[DFT (r2SCAN)] amorphous phase of InGaZnO4 (270 K/ps quench), Ga atom (bonded to 4 O; 3.38 Å from the defect) at an O vacancy holding one H (charge +1; as H on metal; the missing O was bonded to 2 In and 1 Ga; nearest metals Ga at 1.9 Å, In at 2.3 Å, In at 2.6 Å, Zn at 2.8 Å and In at 3.1 Å) (remark: not checked against measurements; a learned potential made the glass; without the cell's charged background, about 0.2 eV higher per unit of positive charge; with the core hole its sign may differ): Ga 1s binding energy shift without final-state effects, relative to the Ga average in the defect-free film = 0.10 eV, initial-state Ga 1s core-level shift (CLS) from the same atom's binding energy in the pristine structure = 0.06 eV